Calculated properties

the silicon-containing [1-10] symmetric tilt boundary Σ11(332) in bcc tungsten (solute coverage 1.06 atoms/nm²) was studied in DFT-PBEsol (remark: the same calculation in r2SCAN missed its lab check), where its E_seg at the most stable site (reference: most stable site in bulk W, negative = bound) equals -1.09 eV.